Compound	Symmetry	Case	Theory	Smallest principal electron effective mass (HSE06) [m_0]	m$_{e}$* (HSE06, heaviest direction) [m_0]	Electron density-of-states effective mass (HSE06) [m_0]	Assured electron DOS mass m$_{de}$ calculated with the HSE06 hybrid functional [m_0]	HSE06 Fermi surface complexity factor for electrons	Assured electron complexity factor (HSE06)
F6 In1 Sc1	R3̄, #148	carriers: electrons	a calculation of masses (PBEsol's bands fitted to HSE06's, without spin-orbit coupling)	0.67	0.71	0.68	0.68	1.0	1.0